Simulation summary

CaLaAlO4 in I4mm, Zn substituting for Al, 1 in 5
functional: DFT-LDA
remark: doubtful: it includes the strain energy of another functional's geometry
substitution energy: 6.58 eV

L12 Au$_{3}$Pt, point defect Ni$_{\mathrm{Pt}}$, 1 in 8
functional: SCAN
remark: doubtful: it includes the strain energy of another functional's geometry
substitution energy: 0.18 eV

W$_{2}$B in I4/mcm, tetragonal, point defect Mo$_{\mathrm{W}}$, 1 in 16
functional: DFT-LDA
remark: doubtful: it includes the strain energy of another functional's geometry
substitution energy: -0.11 eV

Ge$_{3}$Si$_{7}$ in Cm, monoclinic, point defect Ga$_{\mathrm{Si}}$ (site 6 of 7), 1 in 21
functional: r2SCAN meta-GGA
remark: doubtful: it includes the strain energy of another functional's geometry
substitution energy: 0.54 eV

TiZrH$_{2}$ in Pmmm, orthorhombic, point defect W$_{\mathrm{Ti}}$, 1 in 8
functional: GGA-PBE
remark: doubtful: it includes the strain energy of another functional's geometry
substitution energy: 1.38 eV

PtCuAl4 in R-3m, Ge substituting for Al (4-fold site), 1 in 16
functional: DFT-LDA
substitution energy: 0.55 eV

Ta$_{2}$HfC$_{3}$ in I4/mmm, tetragonal, point defect B$_{\mathrm{C}}$ (next to 4 Hf and 2 Ta), 1 in 15
functional: MACE-MPA-0 (machine-learned potential)
substitution energy: 0.74 eV

Al$_{2}$GaN$_{3}$ in P3m1, trigonal, point defect C$_{\mathrm{N}}$ (site 5 of 6), 1 in 24
functional: SevenNet-l3i5 (machine-learned potential)
substitution energy: 3.38 eV

CdMgTe$_{2}$ in P$\bar{4}$m2, tetragonal, point defect I$_{\mathrm{Te}}$, 1 in 16
functional: GGA-PBEsol
substitution energy: 0.86 eV

InGaP2 in R3m, Hg substituting for In (site 1 of 2), 1 in 8
functional: GGA-PBEsol
substitution energy: 1.16 eV

In2Ge2O7 in Fd-3m, Pb substituting for In, 1 in 8
functional: MACE-MPA-0 (machine-learned potential)
substitution energy: 1.91 eV

Cd4Se3Te in P4/mmm, Sb substituting for Te, 1 in 4
functional: rev-vdW-DF2
remark: doubtful: it includes the strain energy of another functional's geometry
substitution energy: 1.00 eV